{"compound": "non-crystalline In–Ga–Zn oxide with [In]:[Ga]:[Zn] = 5:1:6", "system": "hydroxyl's O at an O vacancy holding two H (charge +2)", "method": "HSE06 ΔSCF on r2SCAN geometries", "remark": "a learned potential made the glass; some sites include a lasting rearrangement of the glass", "1σ spread of the O 1s core-level binding-energy shift over 7 sites [eV]": 0.32}
{"compound": "a-Ga-Zn-O (cation ratio Ga:Zn = 1:1)", "system": "O atom (of those within 4 Å) whose 1s level changes most at an O vacancy holding one H (charge +1)", "method": "HSE06 ΔSCF on r2SCAN geometries", "remark": "not checked against measurements; a learned potential made the glass; some sites include a lasting rearrangement of the glass", "1σ spread of the O 1s core-level binding-energy shift over 24 sites [eV]": 0.35}
{"compound": "non-crystalline In–Ga–Zn oxide with [In]:[Ga]:[Zn] = 2:1:1", "system": "hydroxyl's O at interstitial H (charge +1)", "method": "HSE06 ΔSCF on r2SCAN geometries", "remark": "a learned potential made the glass; some sites aren't minima in HSE06; some sites include a lasting rearrangement of the glass", "1σ spread of the O 1s core-level binding-energy shift over 33 sites [eV]": 0.38}
{"compound": "amorphous In-Zn oxide (In:Zn = 2:1)", "system": "O atom (of those within 4 Å) whose 1s level changes most at an O vacancy (charge +2)", "method": "LAK ΔSCF on r2SCAN geometries", "remark": "not checked against measurements; a learned potential made the glass; some sites aren't minima in HSE06; some sites include a lasting rearrangement of the glass", "1σ spread of the O 1s core-level binding-energy shift over 35 sites [eV]": 0.39}
{"compound": "non-crystalline In–Ga–Zn oxide with [In]:[Ga]:[Zn] = 1:4:1", "system": "hydroxyl's O at an O vacancy holding two H (charge +2)", "method": "LAK ΔSCF on r2SCAN geometries", "remark": "a learned potential made the glass; some sites aren't minima in HSE06; some sites include a lasting rearrangement of the glass", "1σ spread of the O 1s core-level binding-energy shift over 9 sites [eV]": 0.36}